With MACE-MPA-0 (machine-learned potential), we obtain for hexagonal Mn2IrCoGe2 (P-6m2, hexagonal) (+2% biaxial strain in the (0001) plane, other dimensions held) a strain energy E_s of 15.36 meV/atom and a ⟨σ_∥⟩ (tension positive) of 8.532 GPa.

With MACE-MPA-0 (machine-learned potential), we obtain for monoclinic WTiV2O8 (P2/m, monoclinic) (-3% uniaxial strain along [001]) a strain energy E_s of 3.789 meV/atom and an axial stress under uniaxial loading (tensile positive) of -3.531 GPa.